Calculated properties

Formula, Symmetry, Theory, Remark, Highest zone-center phonon [cm⁻¹]
cubic Ca3PN, #221, r²SCAN, without LO-TO splitting, 388